Computed values

DFT (r2SCAN) run on vacancy-ordered double perovskite Cs2HfBr6 (Fm-3m), on the lattice of Cs2HfCl6 finished: min. optical phonon freq. at Γ (imag. as negative) = 45.41 cm^-1
DFT (PBEsol) run on VRuPtAu (Pmmm), -1.5% (100) biaxial strain finished: magnetic moment = 0.12 Bohr magnetons per atom
hybrid DFT (HSE06) run on ZnPt2In (Pmm2) (remark: without LO-TO splitting) finished: highest optical phonon frequency at Γ = 190 cm^-1
DFT (r2SCAN) run on Co4Al3Si (Im-3m) finished: magnetic moment = 0.21 Bohr magnetons per atom
AM05 run on TaCu5Al4 (P4/mmm) finished: density of states N(E) averaged over approximately EF ± 0.2 eV = 0.269 states/eV per atom
PET-OMat-S (machine-learned potential) run on Cd2YSnN (P4/mmm) finished: formation enthalpy = -0.26 eV atom⁻¹
DFT (PBEsol) run on Ba3GeO5 (P-43m) finished: Hill-averaged shear modulus GH = 24.69 GPa, polycrystalline Young's modulus (Hill) = 67.04 GPa, stiffness matrix element C11 = 102.0 GPa, stiffness matrix element C12 = 66.61 GPa, stiffness matrix element C44 = 30.86 GPa
DFT-LDA run on MoWO4Cl4 (Pm) finished: ΔH_mix relative to WO2Cl2 (Pmc21) and MoO2Cl2 (Pmc21) = 1.775 meV per atom, frequency of the highest optical mode at Γ in the computed cell = 994.7 cm^-1
r2SCAN+SOC run on ScGeS (P4/nmm) finished: density of states N(E) averaged over approximately EF ± 0.2 eV = 0.300 states/eV per atom
r2SCAN+rVV10+SOC run on MgGeS2 (P63mc) finished: formation enthalpy = -0.84 eV atom⁻¹
DFT-LDA run on MoZn2Al (P4/mmm), shear strain of +3% between the [100] and [001] directions (remark: without LO-TO splitting) finished: highest optical phonon frequency at Γ = 347 cm^-1
B1WC run on Y2ScInN4 (R3m) finished: calculated band gap = 1.83 eV
DFT (PBEsol) run on Ge2Si (Imm2), -4.5% uniaxial strain along [001], other dimensions held finished: mean nearest-neighbor separation = 2.370 Å, minimum first-shell coordination distance d_min of Ge = 2.362 Å, longest Ge–neighbour distance in the first coordination sphere = 2.418 Å
EAM (force field) run on Au3Ag2 (C2/m) (remark: without LO-TO splitting) finished: highest optical phonon frequency at Γ = 152 cm^-1
DFT (PBEsol) run on ScNi2In (Fm-3m) finished: formation enthalpy = -0.48 eV atom⁻¹
DFT (r2SCAN) run on Pb3SnSe4 (R-3m) finished: length of lattice vector a = 4.340 Å, cell parameter along the c axis = 42.56 Å, volumetric mass density = 7.579 g cm⁻³, mean nearest-neighbor separation = 3.061 Å